adsorbed-state dissociation Cu(CH3C(O)CHC(CH2)O)* → Cu* + CH3C(O)CHC(CH2)O* on θ-CuAl2(001) terminated by Al; harmonic transition-state theory on rev-vdW-DF2 (remark: this method missed its lab check on barriers); log10 of the forward rate coefficient in s⁻¹ at 200 °C 10.0; log10 of the forward rate coefficient in s⁻¹ at 300 °C 10.5; log10 of the forward rate coefficient in s⁻¹ at 400 °C 10.8
boron-doped wurtzite AlN (16.7% of cation sites), (0001) film, equibiaxial strain -3%, one SQS realization, cell contents Al40B8N48; GGA-PBEsol (remark: the same calculation in r2SCAN+rVV10 missed its lab check); ε_xx^∞ (x ⊥ c) 4.61; ε∞ (E ∥ c) 4.97
AbC AcB-stacked antiparallel bilayer PtSe2, out-of-plane pressure of 8 GPa, stacking labeled bottom to top, anions in uppercase; optB86b-vdW (remark: not checked against measurements; sensitive to the choice of valence shells); perpendicular distance between facing atomic planes of neighbouring layers 2.308 Å
reaction of Rh(CH2CHCH2)3 vapor with 9 equiv of O2 gas yielding solid rhodium, 9 equiv of CO2 gas and 15/2 equiv of H2 gas; r²SCAN+rVV10//rev-vdW-DF2 (remark: this method missed its lab check, putting depositions too far uphill); reaction energy (electronic) -35.28 eV; Gibbs reaction energy at 200 °C, all gases at 1 bar each -39.76 eV; Gibbs reaction energy at 300 °C, all gases at 1 bar each -40.47 eV; Gibbs reaction energy at 400 °C, all gases at 1 bar each -41.21 eV
a single Cu adatom on W(110) under 1.5% of biaxial compression; r²SCAN+rVV10; nearest-neighbor W distance at the lowest-energy site 2.50 Å; adatom height at the lowest-energy site, relative to the outermost atom of the clean surface 1.92 Å; q_Bader at the most stable adsorption site -0.21 e; absolute value of the Hirshfeld-projected spin moment on the adatom, most stable site 0.00 Bohr magnetons
CoCp2 adsorbed on Al/Co-terminated CoAl(110); optB88-vdW//rev-vdW-DF2 (remark: the same calculation in rev-vdW-DF2 missed its lab check on binding energies; the program warned about an electronic state); harmonic ΔG_ads at 200 °C, 10 Pa 0.18 eV; harmonic ΔG_ads at 300 °C, 10 Pa 0.48 eV; harmonic ΔG_ads at 400 °C, 10 Pa 0.78 eV
formation of Al(CH3)* and N(CH3)2* from Al(N(CH3)2)(CH3)* on the Al3Ta(110) surface terminated by aluminum; harmonic transition-state theory on optB88-vdW//rev-vdW-DF2 (remark: the same calculation in rev-vdW-DF2 missed its lab check on barriers); log10 of the forward rate coefficient in s⁻¹ at 200 °C 3.2; log10 of the forward rate coefficient in s⁻¹ at 300 °C 5.0; log10 of the forward rate coefficient in s⁻¹ at 400 °C 6.2; log10(k_rev/s⁻¹) at 300 °C, per site at unit coverages 9.2
dissociation of adsorbed CH2C to adsorbed CH2 and C on the Si termination of PtSi(011) (cell with b < a < c); harmonic transition-state theory on optB88-vdW//rev-vdW-DF2 (remark: the same calculation in rev-vdW-DF2 missed its lab check on barriers); log10(k_rev/s⁻¹) at 300 °C, per site at unit coverages 3.8
Ni(SO4)2(H2O)4²⁻ ion in water solution, octahedral, triplet, ligand bound by 2 sulfuryl O; ligand, in any protonation state: sulfate; ωB97M-V/SMD//B3LYP-D4 with no outer waters; orbital energy of the HOMO -9.653 eV; LUMO energy (may be a diffuse state) 0.738 eV; implicit-solvent free energy of solvation -841.4 kJ mol⁻¹; dipole moment in the center-of-mass frame 16.74 D
a single Ir adatom on bare TiC(100); r²SCAN+rVV10; shortest interatomic distance to C at the top of the lowest hopping barrier 1.89 Å; z_TS − z_top(clean) for the lowest-barrier hop 1.66 Å; Bader charge at the saddle point of the lowest-barrier hop -0.34 e; absolute value of the Hirshfeld-projected spin moment on the adatom, easiest-hop TS 0.00 Bohr magnetons
HfZrO4 (HZO) in Pc, monoclinic, Sb-on-Hf substitution, polar orthorhombic phase, Hf and Zr in alternate (001) planes, charge +1, atom: O with 1 Sb at 1.96 Å, 1 Hf at 2.22 Å and 1 Zr at 2.27 Å, 2.0 Å from the defect; HSE06 ΔSCF on r²SCAN geometries (remark: such values missed their lab check); oxygen 1s core-electron binding energy minus its value at the same site in the defect-free lattice 0.76 eV; O 1s core-level binding energy shift relative to the average over O sites in the perfect crystal 0.52 eV
Ru(0001) (clean surface), reaction [C4H9S]* + Ru(EtCp)(NC4H4) → EtCp* + [C4H9S]Ru(NC4H4) (Ru(EtCp)(NC4H4) = (ethylcyclopentadienyl)(pyrrolyl)ruthenium) at a full inhibitor layer of butanethiol (bound by BuSH → C4H9S* + ½ H2; 5.7 per nm²), cell footprint 1.57 nm²; r²SCAN+rVV10 (remark: not checked against measurements; a structure isn't fully relaxed; an inhibitor lifts off the surface, over an unknown barrier; from a constrained structure, not a true saddle; its electronic state is in doubt); saddle-point energy relative to the isolated reactants 5.42 eV; activation barrier from the adsorbed state 5.93 eV